rhombohedral BaRh₂Zn (R3m) by r2SCAN -> unscreened Drude plasma frequency ħω_p 2.96 eV, minimum unscreened ħω_p over polarizations 1.69 eV, lowest bulk plasmon energy 9.50 eV, Q_LSP (−ε′/ε″) at 633 nm 0.04, opaque-surface solar absorptance α_sol 49 %, visible light transmittance of a 10 nm film 30 %
Ca2Cu2Sn3 (Cmcm) by r2SCAN -> main component V_zz of the EFG tensor at Cu -1.52 ×10²¹ V/m², Cu-site field-gradient asymmetry parameter 0.46, magnitude of C_Q(Cu) 8.08 MHz, frequency of the uppermost Cu NQR line 4.18 MHz